rhombohedral LaAlO3 (0001) on top of K3Sb (0001) / r2SCAN+rVV10 / work of separation 0.73 J/m² / shortest distance across 2.71 Å / interface dipole 0.22 eV
Y segregated on the Ti site at the C49-TiSi2(021)/Si(110) contact interface, 1.19×10¹⁴ per cm² / HSE06 (remark: the contact is strongly strained; an idealized interface; the same calculation in r2SCAN failed its lab check) / energy relative to the main interface site (in place of Ti, in the third atomic layer of C49-TiSi2) 0.00 eV / energy relative to the main interface site (in place of Ti, in the interior of C49-TiSi2) 1.81 eV
bilayer MgIn2Se4 / r2SCAN+rVV10 / normal stiffness 39.8 GPa/nm / shear stiffness 9.6 GPa/nm / gap between the layers' outermost nuclei 3.142 Å
ScAlN2 (010) [wurtzite (10-10)] on top of RbTbS2 (10-11) / r2SCAN+rVV10 / work of separation 0.78 J/m² / shortest distance across 2.71 Å / interface dipole 1.25 eV